| Compound | Symmetry | Functional | Electronic density of states near the Fermi level (within about 0.4 eV) [states/eV per atom] |
|---|---|---|---|
| Ru2AlSi | P4/mmm | r2SCAN meta-GGA | 0.358 |